Simulation summary

With harmonic transition-state theory on optB88-vdW//rev-vdW-DF2, we obtain for the reaction RuCp2* → Ru(cyclo[CCHCHCHCH])(Cp)* + H* on Ru(0001) precovered with 7.5 NH per nm² (slab cell with a surface area of 1.59 nm²) (remark: the same calculation in rev-vdW-DF2 missed its lab check on clean surfaces' barriers; any barrier to entering the layer is left out; may be too fast, as any rise to the separated fragments isn't counted) a common logarithm of the reaction probability per surface collision from the gas phase at 300 °C, layer blocking not included of -0.3.
Calculations on C₂H₂* dissociation to 2 CH* on Ir(111) pre-covered with 16.5 Si atoms/nm² (slab cell with a surface area of 1.03 nm²) with harmonic transition-state theory on rev-vdW-DF2 (remark: this method missed its lab check on clean surfaces' barriers; the layer has a lower arrangement that the search missed; the surface itself rearranges; the layer is metastable) yield a log10 of the reaction probability per gas-surface collision at 300 °C of 0.0.
With harmonic transition-state theory on r2SCAN+rVV10//rev-vdW-DF2, we obtain for the reaction Rh(cod)(Cp)* → Rh(cyclo[CCHCHCHCH])(cod)* + H* on Rh(111) precovered with 1.3 (Cp) per nm² (1.57 nm² cell, cod: 1,5-cyclooctadiene) (remark: the same calculation in rev-vdW-DF2 missed its lab check on clean surfaces' barriers; any barrier to entering the layer is left out; the slab's lower magnetic state isn't used; may be too fast, as any rise to the separated fragments isn't counted) a common logarithm of the reaction probability per surface collision from the gas phase at 300 °C, layer blocking not included of 0.0.
With harmonic transition-state theory on rev-vdW-DF2, we obtain for the reaction Cu(acac)2* → Cu(CH3C(O)CHC(CH2)O)(acac)* + H* on Al-terminated θ-CuAl2(001) precovered with 5.5 C2H5 per nm² (1.83 nm² cell, acac: acetylacetonate) (remark: this method missed its lab check on clean surfaces' barriers; the surface itself rearranges; the layer rearranges into a higher form than its reference, and a lower one may exist; may be too fast, as any rise to the separated fragments isn't counted) a common logarithm of the reaction probability per surface collision from the gas phase at 300 °C, layer blocking not included of -11.8.
With harmonic transition-state theory on rev-vdW-DF2, we obtain for the surface reaction BH₃_ads → BH₂_ads + H_ads on Mo(110) with 2.9 × 10¹⁴ cm⁻² of preadsorbed (CH₃)₃CN (slab cell with a surface area of 1.75 nm²) (remark: this method missed its lab check on clean surfaces' barriers; the barrier may be too high, as the path starts above the reactants' lowest state; any barrier to entering the layer is left out) a common logarithm of the reaction probability per surface collision from the gas phase at 300 °C, layer blocking not included of 0.0.